Computed values

DFT (r2SCAN) predicts that hexagonal Sc$_{2}$ZrZn$_{6}$ intermetallic [P6/mmm, hexagonal] has a hyperbolic bandwidth of 0.00 eV and an average interband contribution to Im(ε) in the 800–2500 nm range of 28.
DFT (r2SCAN) gives monoclinic AgGaSn intermetallic [Cm, monoclinic] a hyperbolic bandwidth of 0.00 eV and an average interband contribution to Im(ε) in the 800–2500 nm range of 73.